Compound, Space group, System, Functional, Remark, Quadrupole coupling eQVzz/h of ⁷³Ge [MHz]
rutile GeO2, "P42/mnm, #136", "W incorporated on the Ge sublattice (W_Ge), charge +1, spin 1/2, about D2h symmetry, nucleus: Ge with 6 O at 1.85 to 1.92 Å, 2.95 Å from the atom with the most spin, mean of 2 alike", PBEsol on HSE06 geometries, "the sign means little, as η is near 1", -17.3